Crystal, Space group, Case, Method, Remark, Mean density of states in a window of roughly ±0.4 eV centred on EF [states/eV per atom]
hexagonal La3HfSb5, "P6_3/mcm, #193", -, MS0, -, 0.291
Nb3V2CN4, P3m1, "Bi substituting for Nb (site 1 of 3), 1 in 12", HSE12, "doubtful: the cells may differ in a second way, such as a distortion that only some of them made, so their differences needn't come from the stated change", 0.172
cubic Cu6SnO8, "Fm-3m, #225", "neutral vacancy on the O sublattice, simulation box of 30 atoms", DFT-r2SCAN, -, 0.435
triclinic Ta2Mo3S5Se5, "P1, #1", -, rVV10, -, 0.424